Computed values

With r2SCAN ΔSCF, we obtain for a Zn atom (with a share of the trapped electrons; neighbours O at 1.92, 1.93 and 2.03 Å; nearest metal In at 2.65 Å; 4.23 Å from the defect) at interstitial H (charge -1; as a hydroxyl; nearest metals Ga at 2.5 Å, Zn at 2.6 Å, Zn at 2.7 Å, In at 2.7 Å and Zn at 2.8 Å) in non-crystalline InGaZnO$_{4}$ formed by cooling at 270 kelvin per picosecond (remark: not checked against measurements; a learned potential made the glass; it may ionize in a larger cell; metals trap two of the electrons, and in HSE06 such forms are almost never as stable as charge +1; includes a lasting rearrangement of the glass; without the cell's charged background, about 0.2 eV higher per unit of positive charge) a Zn 2p binding energy relative to the average for zinc in the defect-free film of -0.54 eV.

With HSE, we obtain for a zinc substitutional on silicon in beta-silicon nitride [P6$_{3}$/m, #176] (most stable geometry for each charge state) (remark: the supercell may bias an open shell's anisotropy; not checked against measurements) a dE_f/dε_∥ ((001) biaxial strain, tension positive, charge state -1, E$_{F}$ = E$_{VBM}$) of -246 meV/%, a minimum ∂E$_{form}$/∂ε over orientations, uniaxial tension along [100] with lateral relaxation, charge state -1, Fermi level at E$_{v}$ of -103 meV/% and an upper limit over orientations of the formation energy vs. tensile strain slope, uniaxial stress along [100], charge -1, Fermi energy at the valence band edge of -20 meV/%.

With HSE, we obtain for an As dangling bond (backed by two Ga and one As) near the interface of Al2O3 on As-terminated GaAs(001) (1.6 Å into the GaAs from interface 2, the lower As-terminated (001) face of GaAs against Al2O3, total charge 0, reaction: As-H → bare As + H in a nearby bond) (remark: one path at one site in one model; a route with other bond changes is lower; the bonds that change differ from those named; not checked against measurements) a ΔE‡ (forward) of 1.25 eV and a reverse barrier of 1.71 eV.

Calculations on an O atom (in CO2; bonded to C; accepting an H bond from O) of reacted CO2 (inserted into a surface Ge-Si bond) on Si0.5Ge0.5(100), with OH on each dimer's Si and H on its Ge, on alternate sides of the row (coverage 0.82 per nm²) with r2SCAN ΔSCF on r2SCAN+rVV10 geometries (remark: not checked against measurements; one random arrangement of the alloy; other products may be lower) yield an O 1s CLS in the initial-state approximation, relative to O bonded to C in isolated CO$_{2}$ molecules of -2.00 eV.

With r2SCAN+rVV10//rev-vdW-DF2, we obtain for SiI adspecies on the Si termination of tetragonal WSi$_{2}$(112) (remark: the same calculation in rev-vdW-DF2 missed its lab check) an energy of formation from SiH$_{4}$(g), HI(g) and H$_{2}$(g) of -1.30 eV.

Calculations on gaseous TeBr3 (name: tellurium tribromide) with ωB97M-V//ωB97X-D3(BJ) yield a ΔE for cation relaxation from the neutral equilibrium structure of -1.31 eV and an energy change of the anion on relaxation from the neutral geometry of -0.78 eV.

With HSE, we obtain for a vacant hafnium site in hafnon (hafnium silicate) (spin-polarized, total moment 0 μB at charge state 0 and 1 μB at charge state -1) (remark: one charge is never the lowest (negative U)) a mass-weighted displacement ΔQ between charge states 0 and -1 of 6.13 amu^½ Å and a maximum displacement of any atom between the q = 0 and q = -1 geometries of 0.87 Å.

With rev-vdW-DF2 on r2SCAN+rVV10 geometries, we obtain for one triplet O2 molecule in amorphous hydrogenated silicon nitride (SiN:H) with 20 atomic percent hydrogen (simulation cell Si$_{44}$N$_{62}$H$_{26}$) (at the bottleneck of one cell, in a ring of 7 Si and 7 N atoms, centered 1.27 Å from the nearest atom of the unperturbed glass, shortest contact O–H 1.76 Å) (remark: not checked against measurements; the glass is a bond-switching model; the search can miss sites where the gas takes an electron or reacts; for the intact gas, which may also react with the glass; the gas is partly an ion, which semilocal DFT favours; some of the gas's spin passes to the glass) an activation energy of permeability (peak of the lowest-barrier path across the glass, gas-phase reference) of 3.80 eV and a bottleneck energy of the easiest diffusion path through the glass, relative to the most stable site of 3.62 eV.